- (100) CuIr2Ta surface [I4/mmm, No. 139], 5.9 Å film: r2SCAN+SOC average DOS within approximately ±0.2 eV of the Fermi level 0.726 states/eV per atom